BiSb3Se2TeS3 (space group Cm) / PBE+D4 / volume: 26.3 Å³/atom
ZrHfGe4Si2O16 (space group No. 12) / PBEsol / density: 6.168 g/cm³ / mean distance to the nearest neighbour: 1.871 Å / lattice constant a: 8.895 Å / lattice constant b: 5.850 Å / lattice constant c: 10.05 Å / β of the conventional cell: 116.0 °
MoZrN2 (space group No. 187), neutral Mo-on-Zr antisite defect (MoZr), 32-atom cell / PBE / density of states within about 0.4 eV of the Fermi level: 0.442 states/eV per atom
TiWAl3Sn (space group Fdd2) / PET-OMAD-S (machine-learned potential) / energy of formation: 0.06 eV/atom